Simulation summary

When Ni10SnSi (C2/m) is calculated with PET-OMat-S (machine-learned potential), the volume is 11.5 Å³/atom.
We ran HSE12s+SOC on VPt (#123) (remark: without LO-TO splitting) and found that its top zone-centre optical mode is 250 1/cm.